hafnon (hafnium(IV) silicate), Ti_Hf–V_Hf center, charge -2, atom: O with 1 O at 1.49 Å and 1 Si at 1.70 Å, 1.8 Å from the defect by r2SCAN ΔSCF (remark: such values missed their lab check; less sure, as charge may have moved towards the hole) → binding-energy shift of the O 1s photoemission peak from its position in the defect-free material 1.29 eV, final-state relaxation contribution to the O 1s BE shift from the perfect-lattice value -0.18 eV
Sn-doped polar orthorhombic HfO2 (Pca2₁) with Sn on 6.25% of cation sites, (001) film at 0% biaxial strain, one quasi-random Hf30Sn2O64 cell, uniform polarization reversal with the polar and spacer layers swapping roles by PBEsol (remark: not checked against measurements) → energy barrier to polarisation reversal, ΔEb 76.2 meV per formula unit, energy of the switched state relative to the initial state, with the dopant sites unchanged 0.0 meV per formula unit, Psp (half the switching charge along c) 52.8 μC/cm2
reaction Ti(N(CH3)2)4* → Ti(CH3NCH2)(N(CH3)2)3* + H* on Si-terminated C54-TiSi2(111) precovered with 5.5 I per nm², 1.82 nm² cell by RPBE//rev-vdW-DF2 (remark: the barrier may be too high, as the path starts above the reactants' lowest state; any barrier to entering the layer is left out) → apparent activation energy relative to the gas-phase reactant 1.89 eV
gaseous MoCl5(OMe2), name: pentachloro(dimethyl ether)molybdenum by G0W0@ωB97X-D3(BJ)//ωB97X-D3(BJ) (remark: not checked against measurements) → binding energy of occupied level 25, counted from the highest, with levels of like energy grouped 33.4 eV
gas-phase oxidative addition Rh(EtCp) + CH3CH2I → Rh(C2H5)(EtCp)I by ωB97X-D3(BJ) → Hirshfeld partial charge on the Rh atom of the first reactant 0.23 e, C–I interatomic distance for the bond undergoing reaction in the second reactant 2.13 Å, second-reactant Mayer bond order for the C–I bond that undergoes reaction 1.03, Hirshfeld partial charge on C at the reaction site of the second reactant -0.08 e
gaseous Co(CO)(NO)(N2), name: carbonyl(dinitrogen)(nitrosyl)cobalt by binary-encounter-Bethe (BEB) theory on Hartree-Fock orbitals with an ωB97M-V threshold (remark: not checked against measurements; its ionization threshold is unsure; spin-contaminated) → total electron-impact ionization cross section at 8 eV 0.0676 Å², total electron-impact ionization cross section at 10 eV 0.333 Å², total electron-impact ionization cross section at 12 eV 0.699 Å², total electron-impact ionization cross section at 15 eV 1.30 Å², total electron-impact ionization cross section at 20 eV 2.67 Å²
clean c(4×4)β-reconstructed AlAs(001) surface, reaction PH3(g) → PH2* + H* (dissociative adsorption) at the two atoms of one dimer (bare As and bare As), the dimer is the middle one of its block, 1.28 nm² cell by r2SCAN+rVV10 → zero-point energy correction to the activation barrier from the adsorbed state -0.10 eV, change in zero-point energy from the separated reactants to the transition state -0.06 eV, zero-point vibrational energy (ZPVE) correction to the adsorption energy prior to reaction 0.04 eV
Si-Si bond-breaking attack of HF2⁻(aq) on the SiF3-SiH(SiH3)2 cluster model of silicon, 3 further explicit waters, etchant at 1 mol/L, associative path by PBE0-D3(BJ)/SMD//B3LYP-D4 (remark: this method missed its lab check; the change with temperature is unreliable) → decadic logarithm of the Eyring–Polanyi rate per bond in s⁻¹ at 80 °C with etchant at 1 mol dm⁻³ 5.2
beta-trisilicon tetranitride (P63/m), B_Si–V_N center, on the N site with 3 Si neighbours at a mean 1.73 Å, net spin 1 μB at charge -1 and 0 μB at charge -2 by DD-r2SCAN (remark: one charge is never the lowest (negative U); the pair isn't bound at some charges) → offset ΔQ of the potential energy curve minima for charge states -1 and -2 5.71 amu^½ Å, maximum atomic displacement between charge states -1 and -2 0.83 Å
bare amorphous InGaZnO4, N atom (in C2H6N; bonded to 2 C, and to Ga of the surface) of the adsorbed product of the step Ta(NMe2)5 → Ta(NMe2)4* + NMe2*, coverage 0.86 per nm² by r2SCAN ΔSCF on r2SCAN+rVV10 geometries (remark: not checked against measurements; one small patch, and a learned potential made the glass; the product may have lower forms) → nitrogen 1s core-level binding-energy shift relative to N bonded to 2 C and Ta in gaseous Ta[N(CH3)2]5, mean of 5 atoms of this kind 1.08 eV, N 1s ΔEi, initial-state part, relative to N bonded to 2 C and Ta in gaseous Ta(NMe2)5, averaged over 5 such atoms 1.90 eV, screening contribution to the N 1s binding-energy shift relative to N bonded to 2 C and Ta in pentakis(dimethylamido)tantalum vapour, averaged over 5 such atoms -0.82 eV
a-SiO2 with 1.4 free OH/nm², reaction Si(tfac)2* + Htfac(g) → Si(tfac)3* + H* (on O) (tfac = trifluoroacetylacetonate) at a top Si atom (originally bonded to 4 O), 1.45 nm² cell by r2SCAN+rVV10 (remark: not checked against measurements; a state may be metastable; another Si also takes a fifth neighbour, which the equation doesn't show; crowded by its periodic images; one patch of a glass that a learned potential made; the site is in a strained three-membered ring; the surface is metastable, as it has a lower form) → ΔE_uptake of the ligand -0.84 eV
Si dangling bond (backed by three N) with the Si replaced by P, near the interface of Si3N4 on the polar faces of Al0.25Ga0.75N, 5.1 Å into the amorphous Si3N4 from interface 2, the N face, (000-1), of Al0.25Ga0.75N against Si3N4 by HSE06 (remark: one site in one model) → total spin magnetisation in charge state -1 1 μB, nearest-neighbor distance of the P atom, to N, charge state -1 1.673 Å, IAO charge on the phosphorus atom (q = -1) 0.65 e, largest Hirshfeld atomic magnetic moment, on P, in charge state -1 0.49 μB
first intermediate in W–O bond rupture by aqueous HF2⁻ attack on a WO2(OH)–OWO2OH cluster representing WO3, 4 further explicit waters, etchant at 1 mol/L, a path on which the metal first binds the new group; at this point: with the bond whole and a new group other than water on the metal by ωB97M-V/SMD//B3LYP-D4 → W-O WBO (bond to leaving group) 0.88, IAO atomic charge at the W centre 2.09 e, q_IAO(leaving O) -0.81 e, Wiberg bond index of the newly formed W–F bond 0.56
the aqueous equilibrium [CeF4(H2O)4] ⇌ [CeF4(OH)(H2O)2]⁻ + H2O + H⁺ by PBE0-D3(BJ)/SMD//B3LYP-D4 with no outer waters and a literature proton hydration energy (remark: the same calculation in ωB97M-V/SMD missed its lab check; the method's mean absolute error on like measurements is 4.1 log units) → pKa (25 °C) 7.1
amorphous In-Ga-Zn-O (In:Ga:Zn = 4:2:3), O atom (of those within 4 Å) whose 1s level changes most at interstitial H (charge -1) by r2SCAN (remark: such values missed their lab check; a learned potential made the glass; some sites include a lasting rearrangement of the glass; most sites probably have a lower form) → unsigned ¹⁷O QCC (C_Q), avg. of 24 sites 3.48 MHz, unsigned ¹⁷O QCC (C_Q), min. over 24 sites 1.35 MHz, greatest magnitude of C_Q = e²qQ/h for ¹⁷O among 24 sites 5.67 MHz, spread (1 s.d.) in the absolute value of the nuclear quadrupole coupling constant C_Q of ¹⁷O among 24 sites 1.28 MHz
monoclinic ZrO2 (P21/c), Mg on Zr's site next to Ta on Zr's site, charge 0, spin 1/2, about C1 symmetry, nucleus: Zr with 7 O at 2.06 to 2.26 Å, 2.26 Å from the atom with the most spin by PBEsol on HSE06 geometries (remark: this charge is never the stable one; the isotropic part lacks core polarization) → b(⁹¹Zr) (axial hf coupling, A∥ = a + 2b) 0.21 MHz